Calculated properties

r²SCAN predicts that monoclinic In3SnBi (P2_1/m) has a formation energy of 0.05 eV per atom.
SevenNet-l3i5 (machine-learned potential) predicts that the Ga_Ge defect (site 7 of 7) in rhombohedral Ge7Si5C2 (R3m) (1 in 21) has a substitution energy of -0.09 eV.